adsorbed HCp on the (100) surface of TiN terminated by both nitrogen and titanium by rev-vdW-DF2 -> d_max(C-C) within the adsorbate 1.50 Å